Simulation summary

| Compound | Symmetry | Functional | Result |
|---|---|---|---|
| trigonal GaIn5P6 | P31m | PET-OMat-S (machine-learned potential) | shear modulus (Hill average) 33.93 GPa; Young's modulus (Hill average) 85.66 GPa; elastic constant C11 108.1 GPa; elastic constant C12 42.38 GPa; elastic constant C13 27.82 GPa; elastic constant C33 128.2 GPa |
| trigonal ordered AlAs0.75P0.25 | P3m1 | GFN1-xTB (tight binding) | shear modulus (Hill average) 30.08 GPa; Young's modulus (Hill average) 78.65 GPa; elastic constant C11 111.7 GPa; elastic constant C12 53.05 GPa; elastic constant C13 36.49 GPa; elastic constant C33 136.5 GPa |
| trigonal Au2BiIn2 | P3m1 | PET-OMat-S (machine-learned potential) | shear modulus (Hill average) 5.37 GPa; Young's modulus (Hill average) 15.53 GPa; elastic constant C11 62.10 GPa; elastic constant C12 47.49 GPa; elastic constant C13 43.42 GPa; elastic constant C33 45.86 GPa |
| TaMnCoAl | F-43m | PET-OMat-S (machine-learned potential) | shear modulus (Hill average) 125.5 GPa; Young's modulus (Hill average) 313.3 GPa; elastic constant C11 379.6 GPa; elastic constant C12 120.4 GPa; elastic constant C44 122.9 GPa; Poisson's ratio (Hill average) 0.247 |
| tetragonal CoPt2Si6 | I4/mmm | PET-OMat-S (machine-learned potential) | shear modulus (Hill average) 24.64 GPa; Young's modulus (Hill average) 70.04 GPa; elastic constant C11 206.0 GPa; elastic constant C12 92.65 GPa; elastic constant C13 136.9 GPa; elastic constant C33 204.1 GPa |
| orthorhombic ordered TaW1.5Mo0.5N3 | Amm2 | PET-MAD-S 1.6 (machine-learned potential) | shear modulus (Hill average) 128.9 GPa; Young's modulus (Hill average) 337.1 GPa; Poisson's ratio (Hill average) 0.308; longitudinal speed of sound in a polycrystal 5.635 km/s; transverse speed of sound in a polycrystal 2.967 km/s; elastic Debye temperature 453.4 K |
| tetragonal InP2Ti | P4/mmm | SevenNet-l3i5 (machine-learned potential) | shear modulus (Hill average) 40.14 GPa; Young's modulus (Hill average) 105.1 GPa; elastic constant C11 140.3 GPa; elastic constant C12 79.20 GPa; elastic constant C13 55.71 GPa; elastic constant C33 166.2 GPa |
| tetragonal Br2IRbSr | P4/mmm | PET-OMAD-S (machine-learned potential) | shear modulus (Hill average) 7.01 GPa; Young's modulus (Hill average) 18.43 GPa; elastic constant C11 44.47 GPa; elastic constant C12 5.02 GPa; elastic constant C13 3.72 GPa; elastic constant C33 35.44 GPa |